| Crystal | Space group | Case | Method | Lattice parameter a [Å] | b lattice parameter [Å] | Cell parameter along the c axis [Å] | ρ_calc [g/cm³] | Mean NN distance [Å] | Minimum first-shell distance around Ge [Å] |
|---|---|---|---|---|---|---|---|---|---|
| GeBiTe2Se | C2 | +0.5% biaxial strain in the (001) plane | r²SCAN+D3(BJ) | 7.246 | 12.45 | 7.210 | 6.291 | 2.588 | 2.382 |